compound & symmetry & system & functional & result \\
\hline
HfWN₂ & No. 187 & - & vdW-DF-cx & bulk modulus B 313 GPa \\
BaCaTi₂O₆ & No. 123 & +0.75% biaxial strain in the (001) plane & PBE & conduction-band effective mass 0.56 m_0 \\